orthorhombic InAlPAs [Pmm2, No. 25], under uniaxial strain of -2% in the [100] direction
functional: DFT-PBEsol
lattice parameter a: 3.986 angstrom
lattice constant b: 4.096 angstrom
lattice parameter c: 5.833 angstrom
density ρ: 4.320 g/cm³
average distance from each atom to its closest neighbor: 2.442 angstrom
shortest bond length from As to its first coordination sphere: 2.459 angstrom

ordered W$_{0.5}$Mo$_{0.5}$S$_{2}$, sheet, uniaxial strain of +0.75% in the sheet plane, transverse to the shortest primitive vector
functional: GFN1-xTB (tight binding)
conduction-band effective mass: 0.48 m_e

hexagonal IrPtCu$_{6}$ [P$\bar{6}$m2, No. 187]
functional: DFT-PBEsol
formation energy from the elements: 0.03 eV atom⁻¹

cotunnite (PbCl$_{2}$) [Pnma, No. 62], biaxial ε$_{∥}$ = +1.5%, (010) plane
functional: DFT (LDA)
remark: doubtful
hole conductivity effective mass (directional harmonic mean): 2.063 m_e

AlP [P-6m2]
functional: rev-vdW-DF2
formation energy from the elements: -0.19 eV atom⁻¹
measured: AlP (F-43m): formation enthalpy = -39.8 kcal/mol, or -0.863 eV/atom (298 K)

ScLuO3 [R-3c]
functional: SevenNet-0+D3(BJ) (machine-learned potential)
softest optical mode frequency at q = 0 (negative if unstable): -268.2 cm⁻¹

rhombohedral ZrSiC$_{2}$ [R3m, No. 160]
functional: DFT-PBEsol
volume per atom: 13.2 Å³/atom

inverse perovskite LiSrH3 [Pm-3m]
functional: LAK
formation energy from the elements: -0.61 eV atom⁻¹

cubic CoNiAl$_{2}$ [Fm$\bar{3}$m, No. 225]
functional: DFT-PBE
DOS within ~0.2 eV of E$_{F}$: 0.563 states/eV per atom
⟨v$_{F}$⟩: 4.194 10⁵ m/s
near-E$_{F}$ spin polarization: -20.29 %
G$_{VRH}$: 77.35 GPa
VRH-averaged elastic modulus E: 200.2 GPa
second-order elastic constant C$_{11}$: 210.3 GPa

thiospinel NiCo$_{2}$S$_{4}$, under uniaxial strain of -1.5% in the [001] direction
functional: DFT-PBE
DOS within ~0.4 eV of E$_{F}$: 0.529 states/eV per atom

monoclinic Al$_{12}$Sb$_{3}$PAs$_{8}$ [Cm, No. 8], biaxial ε$_{∥}$ = +1.5%, (001) plane
functional: PET-OMAD-S (machine-learned potential)
elastic strain energy: 3.726 meV atom⁻¹
average in-plane stress (tensile positive): 1.625 GPa

β-InGaO$_{3}$
functional: DFT-PBE
calculated band gap E$_{g}$: 1.28 eV
measured: band gap = 3.3 eV (β-Ga2O3 type, approximate)